| Compound | Symmetry | Theory | Result | lab value |
|---|---|---|---|---|
| LiMgAlF6 | P321 | DFT (r2SCAN) | elastic stiffness constant C11 159 GPa; elastic stiffness constant C12 53.7 GPa; elastic stiffness constant C13 56.7 GPa; elastic stiffness constant C33 129 GPa; elastic stiffness constant C44 55.1 GPa; elastic stiffness constant C14 8.2 GPa | - |
| CsK2AuO2 | Pnma | DFT (r2SCAN) | elastic stiffness constant C44 7.0 GPa; elastic stiffness constant C55 12.4 GPa; elastic stiffness constant C66 11.2 GPa | - |
| Zr(SeO3)2 | P21/c | DFT (r2SCAN) | elastic stiffness constant C46 30.2 GPa | - |
| Cs2Cu2ZrTe4 | C222 | r²SCAN+rVV10 | elastic stiffness constant C11 54.4 GPa; elastic stiffness constant C12 18.2 GPa; elastic stiffness constant C13 13.5 GPa; elastic stiffness constant C22 36.3 GPa; elastic stiffness constant C23 18.2 GPa; elastic stiffness constant C33 54.0 GPa | - |
| Sc4Pd3Pt | R-3m | DFT (r2SCAN) | elastic stiffness constant C11 187 GPa; elastic stiffness constant C12 102 GPa; elastic stiffness constant C13 97.5 GPa; elastic stiffness constant C33 191 GPa; elastic stiffness constant C44 38.3 GPa; elastic stiffness constant C14 -5.7 GPa | - |
| ZnS | P3m1 | DFT (r2SCAN) | elastic stiffness constant C11 129 GPa; elastic stiffness constant C12 59.7 GPa; elastic stiffness constant C13 45.0 GPa; elastic stiffness constant C33 148 GPa; elastic stiffness constant C44 30.4 GPa; elastic stiffness constant C14 0.0 GPa | - |
| LaCoC | P2_1/c | DFT (r2SCAN) | elastic stiffness constant C46 -11.3 GPa | - |
| LiC6 | P6/mmm | DFT (r2SCAN) | elastic stiffness constant C11 966 GPa; elastic stiffness constant C12 146 GPa; elastic stiffness constant C13 0.1 GPa; elastic stiffness constant C33 74.7 GPa; elastic stiffness constant C44 18.6 GPa | C33 = 88.6 GPa (stage 1, inelastic neutron scattering), C44 = 17.3 GPa (stage 1, phonon dispersion) |
| C12H11N3 | P2_1 | r²SCAN+rVV10 | elastic stiffness constant C46 5.5 GPa | - |
| C12H13NO | P2_1 | r²SCAN+rVV10 | elastic stiffness constant C11 19.7 GPa; elastic stiffness constant C12 7.4 GPa; elastic stiffness constant C13 10.2 GPa; elastic stiffness constant C22 16.4 GPa; elastic stiffness constant C23 11.6 GPa; elastic stiffness constant C33 19.5 GPa | - |
| Pd8Ge2Te | C2/m | DFT (r2SCAN) | elastic stiffness constant C46 6.7 GPa | - |
| C26H24N2O6 | P-1 | r²SCAN+rVV10 | elastic stiffness constant C45 1.9 GPa; elastic stiffness constant C46 0.5 GPa; elastic stiffness constant C56 0.1 GPa | - |